Calculated properties

| compound | symmetry | system | functional | remark | result |
|---|---|---|---|---|---|
| CsOs16Sb2Si14 | No. 139 | - | r²SCAN | - | elongation of the Wulff polyhedron 1; ECS flatness 6.34; proportion of the equilibrium particle surface occupied by the dominant facet type 76 %; Wulff-averaged surface energy 0.61 J m⁻²; nanoparticle formation energy (size 5 nm) -0.174 eV per atom; sphericity of the equilibrium crystal shape 0.55 |
| N2O5Ta2Y2 | No. 141 | - | r²SCAN | - | volume per atom 12.6 Å³ per atom |
| Cs2AuI5 (cesium gold iodide) | No. 107 | (100) surface plane | band alignment in G0W0 (on r2SCAN's bands) | about 1.2 eV less on a face of like energy | quasiparticle ionisation energy (IE) from G_0W_0 6.38 eV; EA (G0W0) 4.96 eV; G₀W₀ hole barrier Φh from Si at the lowest-energy surface 0.45 eV |
| perovskite BaZrS3 | Pnma | neutral S vacancy, S-rich | r2SCAN+rVV10 | - | formation enthalpy 3.27 eV |